Computed values

crystal & space group & system & method & remark & result \\
\hline
NiCaN & P4$_{2}$/mmc & Pd dopant on a Ni site (PdNi), Pd doping level: 25% & r²SCAN+rVV10 & - & electronic DOS in a window of about ±0.4 eV centered on the Fermi energy 0.468 states/eV per atom \\
Ti8MnWCo2 & C2/m & - & mBEEF & - & electronic DOS in a window of about ±0.4 eV centered on the Fermi energy 1.197 states/eV per atom \\
Sc3Rh2Pt & P4/mmm & Ti substituting for Sc (next to 4 Pt and 4 Rh), 8.33% Ti & HSE06 & - & electronic DOS in a window of about ±0.4 eV centered on the Fermi energy 0.373 states/eV per atom \\
Ca3Pd2 & P4/mbm & neutral Ca vacancy (6-fold site), 30-atom cell & r2SCAN & - & electronic DOS in a window of about ±0.4 eV centered on the Fermi energy 0.447 states/eV per atom \\
TiZr$_{2}$HfSi$_{8}$ & Amm2 & Nb dopant on a Zr site (NbZr), sublattice concentration 1/8 & rev-vdW-DF2 & - & electronic DOS in a window of about ±0.4 eV centered on the Fermi energy 0.307 states/eV per atom \\
InPd$_{2}$Sb & P-6m2 & Ga dopant on an In site (GaIn), sublattice concentration 1/8 & r²SCAN+SOC & - & electronic DOS in a window of about ±0.4 eV centered on the Fermi energy 0.467 states/eV per atom \\
Hf5NbIn2 & C2/m & Zn substituting for In, 1 in 8 & HSE06 & - & electronic DOS in a window of about ±0.4 eV centered on the Fermi energy 0.616 states/eV per atom \\
SnSi$_{4}$CGe$_{4}$ & I-4m2 & - & r²SCAN+SOC & - & electronic DOS in a window of about ±0.4 eV centered on the Fermi energy 0.130 states/eV per atom \\
Hf2NbMo3 & R-3m & Zr substituting for Hf, 1 in 8 & TM & - & electronic DOS in a window of about ±0.4 eV centered on the Fermi energy 0.732 states/eV per atom \\
V6CoPd & Pm-3 & neutral Pd vacancy, 32-atom cell & MS-B86bl & - & electronic DOS in a window of about ±0.4 eV centered on the Fermi energy 1.179 states/eV per atom \\
Rh$_{5}$Sc$_{2}$B$_{2}$Ge & P4/mbm & Si dopant on a Ge site (SiGe), sublattice concentration 1/4 & PBEsol & - & electronic DOS in a window of about ±0.4 eV centered on the Fermi energy 0.269 states/eV per atom \\
cubic perovskite FeBaO$_{3}$ & - & Lu dopant on a Ba site (LuBa), sublattice concentration 1/8 & HSE06 & - & electronic DOS in a window of about ±0.4 eV centered on the Fermi energy 0.094 states/eV per atom; cell spin magnetic moment 33 Bohr magnetons; highest spin moment of any atom 3.703 Bohr magnetons \\
Ba3Ca & C2/m & Hf substituting for Ca, 1 in 8 & HSE06 & - & electronic DOS in a window of about ±0.4 eV centered on the Fermi energy 1.408 states/eV per atom \\
Ga$_{2}$Fe$_{2}$YC & P4/mmm & Lu dopant on an Y site (LuY), sublattice concentration 1/4 & OFR2 & - & electronic DOS in a window of about ±0.4 eV centered on the Fermi energy 0.605 states/eV per atom \\
Ga$_{2}$Ru$_{2}$YB & P4/mmm & neutral B-on-Ga antisite (BGa), supercell of 24 atoms & WC & - & electronic DOS in a window of about ±0.4 eV centered on the Fermi energy 0.356 states/eV per atom \\
In$_{5}$S$_{8}$ & I-4m2 & Cd dopant on an In site (CdIn) (4-fold site), sublattice concentration 1/10 & PBEsol & - & electronic DOS in a window of about ±0.4 eV centered on the Fermi energy 0.790 states/eV per atom \\
LaYRu2Zn & Imm2 & - & HISS & - & electronic DOS in a window of about ±0.4 eV centered on the Fermi energy 0.413 states/eV per atom \\
AuPt$_{12}$Mg$_{3}$ & P4/mmm & - & PBEsol & - & electronic DOS in a window of about ±0.4 eV centered on the Fermi energy 0.798 states/eV per atom \\
In$_{3}$Pt$_{2}$RhLa$_{3}$ & P31m & neutral In self-interstitial (In$_{i}$), supercell of 27 atoms & AM05 & doubtful: a label or description may not fit the structure that was computed & electronic DOS in a window of about ±0.4 eV centered on the Fermi energy 0.623 states/eV per atom \\
GaB$_{2}$ & P6/mmm & - & OFR2 & - & electronic DOS in a window of about ±0.4 eV centered on the Fermi energy 0.171 states/eV per atom \\
Mg6Pt5Au & P2/m & neutral N interstitial, 24-atom cell & PBEsol & - & electronic DOS in a window of about ±0.4 eV centered on the Fermi energy 0.240 states/eV per atom \\
Pd3B2 & R-3c & - & r²SCAN+rVV10 & - & electronic DOS in a window of about ±0.4 eV centered on the Fermi energy 0.178 states/eV per atom \\
Ga$_{6}$Fe$_{6}$Y & Immm & neutral Y-on-Fe antisite (YFe) (site 2 of 2), supercell of 26 atoms & PBEsol & - & electronic DOS in a window of about ±0.4 eV centered on the Fermi energy 0.651 states/eV per atom; spin polarization near the Fermi level -22.01 %; cell spin magnetic moment 18.28 Bohr magnetons; highest spin moment of any atom 2.002 Bohr magnetons \\
SnAuNi$_{4}$ & C2/m & - & r2SCAN & - & electronic DOS in a window of about ±0.4 eV centered on the Fermi energy 1.158 states/eV per atom \\
CoZr$_{6}$As$_{2}$ & P31m & neutral B interstitial (B$_{i}$), supercell of 27 atoms & optB86b-vdW & - & electronic DOS in a window of about ±0.4 eV centered on the Fermi energy 0.745 states/eV per atom \\
Ni$_{2}$Pt$_{9}$Co & P4/mmm & neutral Co-on-Ni antisite (CoNi), supercell of 48 atoms & r2SCAN & - & electronic DOS in a window of about ±0.4 eV centered on the Fermi energy 1.027 states/eV per atom; spin polarization near the Fermi level -32.44 %; cell spin magnetic moment 26.7 Bohr magnetons; highest spin moment of any atom 2.296 Bohr magnetons \\
IrLaSr & P2$_{1}$/m & Au dopant on an Ir site (AuIr), sublattice concentration 1/8 & HSE06 & - & electronic DOS in a window of about ±0.4 eV centered on the Fermi energy 0.492 states/eV per atom \\
TaTiCN & R3m & - & vdW-DF-cx & - & electronic DOS in a window of about ±0.4 eV centered on the Fermi energy 0.330 states/eV per atom \\
InPt$_{2}$Ce$_{2}$ & P4/mbm & - & r²SCAN+D3(BJ)-ATM+SOC & doubtful: the average over energy may be far from the value at the Fermi level itself, and can even change the other way & electronic DOS in a window of about ±0.4 eV centered on the Fermi energy 2.546 states/eV per atom \\
SnHgPb$_{2}$Te$_{2}$Se$_{2}$ & P2/m & - & HSE06 & - & electronic DOS in a window of about ±0.4 eV centered on the Fermi energy 0.169 states/eV per atom \\
NbTaC$_{2}$ & R3m & S dopant on a C site (SC) (site 5 of 8), S doping level: 12.5% & AM05 & - & electronic DOS in a window of about ±0.4 eV centered on the Fermi energy 0.351 states/eV per atom \\
Rh$_{4}$Ta & I4/mmm & - & HISS & - & electronic DOS in a window of about ±0.4 eV centered on the Fermi energy 0.642 states/eV per atom \\